DFT results

r2SCAN ΔSCF on r2SCAN+rVV10 geometries predicts that a surface Ni atom (bonded to 4 Si, and to N of the adsorbate; 0.1 Å above the adsorbate-free surface's top heavy atom) beside intact adsorbed benzotriazole on bare Pnma-NiSi(010) (shortest cell edge along b) (coverage 0.89 × 10¹⁴ cm⁻²) (remark: its lab check passed, but had no case like this; the thin slab distorts; the surface is metastable, as it has a lower form) has a Ni 2p3/2 relative binding energy (substrate line set to zero) of -0.83 eV, a Ni 2p3/2 initial-state shift vs. the substrate line of -0.78 eV and a Ni 2p3/2 final-state shift vs. the substrate line of -0.05 eV.